Computed values

Cs-Hg-Sn compound Cs₂HgSn (space group Cmcm) / r2SCAN+rVV10 / volume: 44.6 Å³/atom